When neutral gold on the magnesium site (site 1 of 2) in AuMg2 (No. 62) (24-atom simulation cell) is calculated with HSE06 hybrid DFT, the electronic density of states near the Fermi level (within about 0.4 eV) is 0.271 states/eV per atom.
When a gallium-on-germanium substitution in Ge3Ir2Ti3 (No. 189) (1 in every 9 substituted) is calculated with HSE06 hybrid DFT, the substitution energy is 0.11 eV.
We ran SCAN+rVV10 on a 2D sheet of ordered HfS1.25Se0.25Te0.5 (No. 6) (thickness of 2 layers) (remark: doubtful) and found that its valence band maximum below the vacuum level is 5.08 eV.
When a cobalt-on-copper substitution in CuRh5Ti4 (No. 123) (1 in every 4 substituted) is calculated with DFT (PBEsol), the substitution energy is 0.87 eV.
We ran HSE06 hybrid DFT on Ag3Cu (No. 129) (remark: doubtful: it includes the strain energy of another functional's geometry) and found that its formation energy per atom is 0.03 eV/atom.
When the (11-20) surface of CoAl (P3m1) (4.0 Å film) is calculated with HSE06 hybrid DFT, the work function φ is 4.24 eV.
We ran MS-PBEl on Ti5C4O (Immm) (remark: doubtful: it includes the strain energy of another functional's geometry) and found that its formation energy per atom is -1.28 eV/atom.
When the (110) surface plane of Pt8Ta (No. 139) (thickness t = 17.7 Å) is calculated with BEEF-vdW, the work function φ is 5.54 eV.
When the (100) surface plane of ordered Ga0.8Al0.2Sb (No. 119) (thickness t = 6.5 Å) is calculated with DFT (PBEsol), the surface energy γ is 0.60 J/m^2.
We ran r2SCAN meta-GGA on W2MoGe3Si3 (I4mm) (remark: without LO-TO splitting) and found that its highest optical phonon frequency at Γ is 410 cm⁻¹.
When Re substituting for Nb in L12 NbRu3 (Pm-3m) (1 in 8) is calculated with HSE06 hybrid DFT (remark: doubtful), the substitution energy is 0.74 eV.
When Sb substituting for Pt (site 4 of 4) in Pt4SSe7 (P3m1) (1 in 12) is calculated with r2SCAN+SOC, the electronic density of states near the Fermi level (within about 0.4 eV) is 0.187 states/eV per atom.
When BaScZn2 (P4/mmm) is calculated with PET-OMAD-S (machine-learned potential), the wavenumber of the lowest-lying optical phonon at the Brillouin zone centre (negative if imaginary) is 69.45 cm⁻¹.
When the (10-10) surface plane of AuMg4Zn3 (No. 166) (thickness t = 6.6 Å) is calculated with BEEF-vdW, the work function φ is 4.10 eV.
When Ag2GaBS4 (I-4) is calculated with HISS, the theoretical direct band gap is 3.510 eV and the hole conductivity effective mass (directional harmonic mean) is 0.808 m₀.
We ran DFT (PBEsol) on C5MoTi4 (No. 166) and found that its elastic constant C33 is 530.7 GPa, its elastic constant C44 is 213.2 GPa and its polycrystalline Poisson's ratio ν (Hill average) is 0.212.